Task: estimate the r2SCAN+rVV10 on rescaled r2SCAN geometries result for the bound N–vacancy pair, with the vacancy on the Al site, in OsAl [Pm-3m, cubic] (N next to 2 Al and 3 Os, one Os atom moved from its own site to a site of Al, including the vacancy's formation, N taken from NH3 with release of H2, removed Al referred to the pure element) (remark: not checked against measurements).
Answer: solution energy without ZPE correction 4.42 eV and energy of solution corrected for zero-point vibrations using r2SCAN frequencies 4.01 eV

Task: estimate the r2SCAN meta-GGA result for an extra Si atom in amorphous Ti37Al27C36 (relaxed from the largest voids, mean over sites) (remark: not checked against measurements; a learned potential made the glass).
Answer: E_sol vs. bulk Si 0.20 eV

Q: What does rev-vdW-DF2 on r2SCAN+rVV10 geometries give for one H2O molecule in Si4O5N2 (amorphous) (at one cell's lowest site, centred 2.82 Å from the nearest atom of the undisturbed glass, closest contact H to O 2.04 Å) (remark: not checked against measurements; a learned potential made the glass; for the intact gas, which may also react with the glass)?
A: The solution energy (relative to the free gas, negative if bound) is -0.51 eV.

Task: estimate the RPBE on rescaled r2SCAN geometries result for H_i in tantalum [Im-3m, cubic] (most stable site, H next to 4 Ta, H taken from H2 gas).
Answer: solution energy without ZPE correction -0.26 eV and energy of solution corrected for zero-point vibrations using r2SCAN frequencies -0.16 eV

Task: estimate the RPBE on r2SCAN geometries result for Au_i in amorphous Ta36Si14N50 (relaxed from the largest voids, mean over sites) (remark: not checked against measurements; a learned potential made the glass; the glass settled further at some sites).
Answer: E_sol vs. bulk Au 1.42 eV

Task: estimate the RPBE on r2SCAN geometries result for Li_i in amorphous Ti37Al27C36 (relaxed from the largest voids, mean over sites) (remark: not checked against measurements; a learned potential made the glass).
Answer: E_sol vs. bulk Li 0.18 eV

Task: estimate the RPBE on rescaled r2SCAN geometries result for the bound I–vacancy pair, with the vacancy on the Ti site, in titanium nitride [Fm-3m, cubic] (I next to 6 N and 4 Ti, including the vacancy's formation, I taken from HI with release of H2, removed Ti referred to the pure element) (remark: not checked against measurements).
Answer: solution energy without ZPE correction 12.63 eV and energy of solution corrected for zero-point vibrations using r2SCAN frequencies 12.66 eV

Task: estimate the r2SCAN+rVV10 result for one CO2 molecule in amorphous SiO2 of ordinary density, built by bond switching (at one cell's lowest site, centred 2.68 Å from the nearest atom of the undisturbed glass, closest contact C to O 2.73 Å) (remark: not checked against measurements; the glass is a bond-switching model).
Answer: solution energy (relative to the free gas, negative if bound) -0.57 eV and ΔZPE of dissolution 0.03 eV